DFT results

Within HSE06, Be on the Si site (Be_Si) in alpha-quartz SiO2 (charge -1, spin 1/2, about C1 symmetry, nucleus: Be with 4 O at 1.55 to 1.65 Å, part of the defect, 1.65 Å from the atom with the most spin) is found to have a principal ⁹Be hyperfine value (smallest in size) of 2.60 MHz, a principal ⁹Be hyperfine value (middle in size) of 3.41 MHz and a principal ⁹Be hyperfine value (largest in size) of 5.95 MHz.